First-principles data

PBE0-D3(BJ) gives gaseous Bi(SiMe3)3 a d(Bi-Si), centre to ligand of 2.651 angstrom, a q_IAO of the central Bi of -0.18 e and a q(Bi) of the central atom from Bader analysis of -0.29 e.